Computed values

CuMgO₂ [No. 67], +3% strain applied along the [010] axis / r2SCAN / average strain perpendicular to the loading direction -1.164 %
VLaNaO₄ [No. 129], -0.75% strain applied along the [001] axis / r2SCAN (remark: not the ground state) / average strain perpendicular to the loading direction 0.272 %
Au₂LaSrP₂ [No. 164], -1.2% strain applied along the [112̄0] axis / r2SCAN / average strain perpendicular to the loading direction 0.372 %
2H beta-GaSe, +0.75% strain applied along the [11̄00] axis / r²SCAN+D3(BJ) / average strain perpendicular to the loading direction -0.162 %